| compound | space group | case | theory | volume [Å³ per atom] |
|---|---|---|---|---|
| Sn2Ge3C | P3m1 | +2.4% biaxial strain in the (10-10) plane | DFT-HSE06 | 23.1 |
| YScNb2O8 | I-4 | - | MACE-MPA-0 (machine-learned potential) | 12.2 |
| BaCuP | P6_3/mmc | - | optB88-vdW | 23.8 |
| Na3MnH6 | R-3 | -1.2% biaxial strain in the (11-20) plane | DFT-PBEsol | 10.4 |